Simulation summary

| formula | space group | case | functional | result |
|---|---|---|---|---|
| VMoSi | F-43m | - | PBE+rVV10L | density of states within about 0.2 eV of the Fermi energy 0.745 states/eV per atom; average band velocity magnitude at EF 3.454 10⁵ m/s; DOS spin polarization near EF 2.75 %; largest single-site spin moment (m_max) 1.165 μ_B |
| SrAl4 | I4/mmm | on the lattice of SrGa4 | PBE | density of states within about 0.2 eV of the Fermi energy 0.262 states/eV per atom |